Computed values

compound & case & method & remark & mean bond length of oxygen with 2 cation neighbours on the face of lower vacuum level E_vac [Å] & average QTAIM atomic charge of O coordinated to 2 cations at the surface with the lower vacuum level [e] & mean bond length of oxygen with 4 cation neighbours on the face of lower vacuum level E_vac [Å] & average QTAIM atomic charge of O coordinated to 4 cations at the surface with the lower vacuum level [e] \\
\hline
free-standing Hf0.5Zr0.5O2 slab (parent phase: monoclinic P21/c, orientation: (010), cation layers: 8) & plane-by-plane Hf/Zr ordering, uncovered surfaces & r2SCAN+rVV10 & not checked against measurements & 1.98 & -1.24 & 2.23 & -1.37 \\